Computed values

Within r²SCAN, a sodium-on-lithium substitution (Na_Li) in LiNbO3-type LiTaO3 (remark: this charge state isn't settled) is found to have a μ_Na in the PAW sphere at defect charge state q = +3 of 0.00 Bohr magnetons.
Within r²SCAN, a sodium-on-tantalum substitution (Na_Ta) in B-Ta2O5 (remark: the spin is unsure; this charge state isn't settled) is found to have a μ_Na in the PAW sphere at defect charge state q = +4 of 0.00 Bohr magnetons and a μ_Na in the PAW sphere at defect charge state q = -1 of 0.00 Bohr magnetons.